Formula & Method & Remark & Energy at the step's foot relative to the terrace [eV] \\
\hline
a single Al adatom at a close-packed step of Ag(100) & RPBE & - & -0.255 \\
single Ni atom adsorbed at the B step edge (triangular microfacet) of Hf(0001) & RPBE & the program warned about an electronic state & -0.366 \\